Q: What does optB88-vdW//rev-vdW-DF2 give for the reaction MoCl4(g) + Si2H6(g) → Mo(s) + 2 SiCl2(g) + 3 H2(g) (remark: this method missed its lab check, putting depositions too far uphill)?
A: The electronic reaction energy ΔE_r is 0.17 eV, the free energy of reaction, ΔG_r, at 200 °C and a partial pressure of 1 bar for each gas is -1.72 eV, the free energy of reaction, ΔG_r, at 300 °C and a partial pressure of 1 bar for each gas is -2.07 eV and the free energy of reaction, ΔG_r, at 400 °C and a partial pressure of 1 bar for each gas is -2.43 eV.

Task: estimate the r2SCAN+rVV10//rev-vdW-DF2 result for the reaction Ru(Me-amd)2(CO)2(g) + 5 CH3CH(CH3)OH(g) → Ru(s) + 5 CH3C(CH3)O(g) + 2 CH2CO(g) + 2 N2(g) + 6 CH4(g) (Me-amd: N,N'-dimethylacetamidinate) (remark: this method missed its lab check, putting depositions too far uphill).
Answer: electronic reaction energy ΔE_r 1.92 eV, free energy of reaction, ΔG_r, at 200 °C and a partial pressure of 1 bar for each gas -5.62 eV, free energy of reaction, ΔG_r, at 300 °C and a partial pressure of 1 bar for each gas -6.98 eV and free energy of reaction, ΔG_r, at 400 °C and a partial pressure of 1 bar for each gas -8.32 eV

Q: What does r2SCAN+rVV10//rev-vdW-DF2 give for the reaction Rh(EtCp)(cod)(g) + 15 (CH3)2NNH2(g) → Rh(s) + 15 CH3NCH2(g) + 15 HCN(g) + 51/2 H2(g) (cod: 1,5-cyclooctadiene) (remark: this method missed its lab check, putting depositions too far uphill)?
A: The electronic reaction energy ΔE_r is 33.02 eV, the free energy of reaction, ΔG_r, at 200 °C and a partial pressure of 1 bar for each gas is -2.09 eV, the free energy of reaction, ΔG_r, at 300 °C and a partial pressure of 1 bar for each gas is -7.86 eV and the free energy of reaction, ΔG_r, at 400 °C and a partial pressure of 1 bar for each gas is -13.70 eV.

Task: estimate the optB88-vdW//rev-vdW-DF2 result for the reaction 1/2 [IrCl3]2(g) + 1/2 SiH3CH3(g) → Ir(s) + 1/2 SiCl3CH3(g) + 3/2 HCl(g) (remark: this method missed its lab check, putting depositions too far uphill).
Answer: electronic reaction energy ΔE_r -3.04 eV, free energy of reaction, ΔG_r, at 200 °C and a partial pressure of 1 bar for each gas -3.62 eV, free energy of reaction, ΔG_r, at 300 °C and a partial pressure of 1 bar for each gas -3.74 eV and free energy of reaction, ΔG_r, at 400 °C and a partial pressure of 1 bar for each gas -3.86 eV